| Compound | Case | Theory | Remark | Segregation energy at the most favorable segregation site, referenced to the lowest-energy bulk Mo site (negative means segregation is favorable) [eV] |
|---|---|---|---|---|
| O at the Σ5 symmetric tilt GB in bcc Mo with boundary plane (210) and tilt axis [001] | GB solute coverage = 1.13 atoms nm⁻² | RPBE | the same calculation in r2SCAN missed its lab check | -2.42 |